Calculated properties

## AlSb in F-43m, Al-site Bi
DD-RSH-CAM results
nearest-neighbour Bi–Sb distance, charge state +2: 2.89 Å
Bi displacement from the ideal lattice site, charge state +2: 0.12 Å